Calculations on inverse spinel NFO (Imma, #74) with revPBE+D3 (remark: D3 may have made this false; in the model cell's axes, which needn't be the real crystal's) yield an elastic tensor component C11 of 266 GPa, an elastic tensor component C12 of 126 GPa, an elastic tensor component C13 of 140 GPa, an elastic tensor component C33 of 248 GPa, an elastic tensor component C44 of 64.5 GPa and an elastic tensor component C66 of 50.2 GPa.
When Cs (Im-3m) is measured, the C11 is 2.47 GPa (bcc, single crystal, 78 K), the C12 is 2.06 GPa (cubic, single crystal, 78 K) and the C44 is 1.48 GPa (bcc, single crystal, 78 K). With BLYP, we obtain for Cs (Im-3m) (remark: from a calculation that gave no moduli) an elastic tensor component C11 of 1.5 GPa, an elastic tensor component C12 of 1.7 GPa, an elastic tensor component C13 of 1.7 GPa, an elastic tensor component C33 of 1.5 GPa, an elastic tensor component C44 of 0.9 GPa and an elastic tensor component C66 of 0.9 GPa.